Calculated properties

Compound	Case	Theory	Remark	Result
the reaction HCOOH* → CHOH* + O* on Ir(111) precovered with 1.9 (EtCp) per nm²	1.61 nm² cell	rev-vdW-DF2	this method missed its lab check on clean surfaces' barriers	E<sub>TS</sub> − E<sub>IS</sub>, with the adsorbed reactant as initial state 0.80 eV; E<sub>a</sub> of the reverse step, with the products adsorbed apart as the reference 0.61 eV
reaction Ru(acac)2(CO)<sub>2</sub>* → Ru(CH<sub>3</sub>C(O)CHC(CH<sub>2</sub>)O)(acac)(CO)<sub>2</sub>* + H* on Ru(0001) precovered with 4.4 C<sub>2</sub>H<sub>5</sub> per nm²	1.59 nm² cell, acac: acetylacetonate	optB88-vdW//rev-vdW-DF2	the same calculation in rev-vdW-DF2 missed its lab check on clean surfaces' barriers; the layer rearranges into a higher form than its reference, and a lower one may exist; the search may have missed a lower arrangement of the layer	E<sub>TS</sub> − E<sub>IS</sub>, with the adsorbed reactant as initial state 0.12 eV; difference in gas-referenced transition-state energy between the covered and clean surfaces (covered − clean) 1.08 eV
reaction Cu(Me-amd)* → Cu* + Me-amd* on Al-terminated θ-CuAl2(001) precovered with 6.2 C2H5 per nm²	1.46 nm² cell, Me-amd: N,N'-dimethylacetamidinate	optB88-vdW//rev-vdW-DF2	the same calculation in rev-vdW-DF2 missed its lab check on clean surfaces' barriers; the surface itself rearranges; the layer rearranges into a higher form than its reference, and a lower one may exist; the layer has a lower arrangement that the search missed; the barrier may be far too high, as the path may not begin at the reactant's lowest pose; the saddle has no imaginary mode on a rigid slab	E<sub>TS</sub> − E<sub>IS</sub>, with the adsorbed reactant as initial state 0.39 eV
hydrogen loss from adsorbed CH<sub>3</sub>OH (CH<sub>3</sub>OH* → CH<sub>3</sub>O* + H*) on the Rh(211) slab carrying 1.7 preadsorbed C5H4Me groups per nm²	simulation cell of 1.78 nm² in the surface plane	rev-vdW-DF2	this method missed its lab check on clean surfaces' barriers; the layer has a lower arrangement that the search missed	E<sub>TS</sub> − E<sub>IS</sub>, with the adsorbed reactant as initial state 0.57 eV; E<sub>a</sub> of the reverse step, with the products adsorbed apart as the reference 1.05 eV
dissociation of adsorbed Mo((CH<sub>3</sub>)<sub>3</sub>CN)2Cl<sub>2</sub> into Mo((CH<sub>3</sub>)<sub>3</sub>CN)Cl<sub>2</sub>* plus (CH<sub>3</sub>)<sub>3</sub>CN* on molybdenum ((110) facet) preloaded with 6.8 Cl per square nanometre	simulation cell of 1.75 nm² in the surface plane	RPBE//rev-vdW-DF2	a ligand has nearly left the adsorbed molecule; the reactant is unbound in this method, so this means little	E<sub>TS</sub> − E<sub>IS</sub>, with the adsorbed reactant as initial state 1.01 eV
chlorine transfer from adsorbed SiCl<sub>3</sub>F to the Si-terminated HfSi(210) surface (b < c < a setting) to form adsorbed SiCl<sub>2</sub>F	-	RPBE//rev-vdW-DF2	the saddle is mainly another motion than the bond's breaking; the reactant is unbound in this method, so this means little	E<sub>TS</sub> − E<sub>IS</sub>, with the adsorbed reactant as initial state 0.38 eV
the reaction CH3CCH* → CH2CCH* + H* on Mo/Si-terminated tetragonal MoSi2(110)	-	optB88-vdW//rev-vdW-DF2	the same calculation in rev-vdW-DF2 missed its lab check	E<sub>TS</sub> − E<sub>IS</sub>, with the adsorbed reactant as initial state 1.01 eV; E<sub>TS</sub> − E(gas-phase reactant) -1.88 eV
the reaction Al(CH3)ClF* → Al(CH3)F* + Cl* on Al-terminated D023-ZrAl3(110)	-	r2SCAN+rVV10//rev-vdW-DF2	the same calculation in rev-vdW-DF2 missed its lab check	E<sub>TS</sub> − E<sub>IS</sub>, with the adsorbed reactant as initial state 0.18 eV; E<sub>TS</sub> − E(gas-phase reactant) -2.00 eV
*CH<sub>3</sub>N → *CH<sub>2</sub>N + *H on the Co/Si-terminated CoSi<sub>2</sub>(110) facet	-	r2SCAN+rVV10//rev-vdW-DF2	the same calculation in rev-vdW-DF2 missed its lab check	E<sub>TS</sub> − E<sub>IS</sub>, with the adsorbed reactant as initial state 1.28 eV